First-principles data

PtSe6Ti2 (C2/m) | r2SCAN (remark: doubtful: it includes the strain energy of another functional's geometry) | formation energy: -1.0 eV/atom
ordered Fe3Ga0.5Al0.5 (P4/mmm) | rMS-RPBEl | formation energy: -0.2 eV/atom
Fe2TaTi5 (P-4m2) | PBEsol | formation energy: -0.1 eV/atom
η-AuSn4 (Ccce) | r2SCAN | formation energy: 0.0 eV/atom; vs lab value: AuSn4 (phase not stated): formation enthalpy -9.25 kcal/mol (298.15 K)
FeMnNi5Pd (Amm2) | HSE06 | formation energy: -0.3 eV/atom
HgIn4Sb4Se (R3m) | HSE06 (remark: doubtful: it includes the strain energy of another functional's geometry) | formation energy: -0.3 eV/atom
Mo2SbTe3 (P-3m1) | SevenNet-0 (machine-learned potential) (remark: doubtful: it includes the strain energy of another functional's geometry) | formation energy: -0.1 eV/atom
HfMo3Se2Te6 (P3m1) | rev-vdW-DF2 | formation energy: -0.4 eV/atom
As2CsFe2 (I4/mmm) | PBEsol | formation energy: -0.3 eV/atom
AlHf2MgNi4 (P-31m) | r2SCAN | formation energy: -0.5 eV/atom
O6PbSiTe (P-6c2) | r2SCAN | formation energy: -1.8 eV/atom
Cu2HgSc3 (P4/mmm) | HSE06 | formation energy: -0.4 eV/atom
AlO3Sb (R3m) | SevenNet-0+D3(BJ) (machine-learned potential) | formation energy: -2.2 eV/atom
Ti2Br5F (Amm2) | SOGGA (remark: doubtful: it includes the strain energy of another functional's geometry) | formation energy: -1.7 eV/atom
AgAsCu2Se4 (P-42m) | HSE06 (remark: doubtful: it includes the strain energy of another functional's geometry) | formation energy: 0.1 eV/atom
WCo3Si5 (I-4m2) | HSE06 | formation energy: -0.2 eV/atom